Simulation summary

At the r²SCAN level, La₄SiO₈ (Pnma) (at 600 K) shows a phonon frequency below which 50% of the heat is carried for a grain size of 100 nm of 66 1/cm and a phonon frequency below which 90% of the heat is carried for a grain size of 100 nm of 318 1/cm.